Simulation summary

Formula	Method	Remark	D_0 [eV]
gas-phase dissociation Si2Me6 → SiMe2(SiMe3) + CH3	ωB97M-V//ωB97X-D3(BJ)	not checked against measurements	3.81
cleavage of the PO$_2$–OH bond in gas-phase PO$_2$(OH)	B2GP-PLYP-D3(BJ)//ωB97X-D3(BJ)	not checked against measurements	4.44
cleavage of the Si(SH)$_2$–SH bond in gas-phase Si(SH)$_3$	ωB97M-V//ωB97X-D3(BJ)	not checked against measurements	1.82
gas-phase dissociation CuCp(OH) → Cu(OH) + Cp	ωB97M-V//ωB97X-D3(BJ)	not checked against measurements; the double hybrid and the other functionals disagree	2.06
the gas-phase dissociation BCl(PH3) → BCl + PH3	PBE0-D3(BJ)//ωB97X-D3(BJ)	not checked against measurements; a ground state's spin is unsure; the neutral has a lower form	0.10
gas-phase dissociation ZrF2(NMe2)2 → ZrF2(NMe2) + NMe2	r²SCAN-D4//ωB97X-D3(BJ)	not checked against measurements	3.52
cleavage of the WOCl$_4$–H$_2$O bond in gas-phase WOCl$_4$(OH$_2$)	r²SCAN-D4//ωB97X-D3(BJ)	not checked against measurements	0.60
gas-phase dissociation AlMe2(NSi2H6) → AlMe(NSi2H6) + CH3	B2GP-PLYP-D3(BJ)//ωB97X-D3(BJ)	not checked against measurements	3.49
gas-phase dissociation B(SiMe3)Cl2 → BCl2 + SiMe3	ωB97M-V//ωB97X-D3(BJ)	not checked against measurements	3.95
MoI → Mo + I (gas phase)	PBE0-D3(BJ)//ωB97X-D3(BJ)	not checked against measurements; includes a large, rough spin-orbit shift	2.60
cleavage of the Ni(N$_2$)–CO bond in gas-phase Ni(CO)(N$_2$)	r²SCAN-D4//ωB97X-D3(BJ)	not checked against measurements	2.61
reaction PHF(g) → PH(g) + F(g)	B2GP-PLYP-D3(BJ)//ωB97X-D3(BJ)	not checked against measurements	4.64